According to GGA-PBE, Ba2CaMoO6 (space group No. 87) has a B0 of 110 GPa.
At the PET-OMAD-S (machine-learned potential) level, W2ReO9 (space group No. 65) shows a B0 of 182 GPa.
According to PET-MAD-S 1.6 (machine-learned potential), ZrWSe4 (space group No. 7) has a B0 of 90 GPa.
At the GGA-PBE level, La6AlSn (space group No. 123) shows a B0 of 43 GPa.
At the GGA-PBEsol level, SrBiO2Br (space group No. 63) shows a B0 of 43 GPa.
According to PET-OMat-S (machine-learned potential), TiMoRuCo (space group No. 47) has a B0 of 199 GPa.
According to PET-OMat-S (machine-learned potential), HfNb2O6 (space group C222) has a B0 of 65 GPa.
According to GGA-PBEsol, MgSnO3 (magnesium metastannate) (space group No. 155) (at the lattice parameters of CdSnO3) has a B0 of 81 GPa.
According to PET-MAD-S 1.6+D3(BJ) (machine-learned potential), Mg2SnGeN4 (space group Pc) has a B0 of 142 GPa.
At the SevenNet-0+D3(BJ) (machine-learned potential) level, ordered In0.25Ga0.75Te0.5Se0.5 (space group No. 156) shows a B0 of 25 GPa.
According to MACE-MPA-0 (machine-learned potential), CdMn3Te4 (space group No. 164) has a B0 of 42 GPa.
At the CHGNet 0.3.0 (machine-learned potential) level, β-LiPb (space group No. 221) shows a B0 of 32 GPa.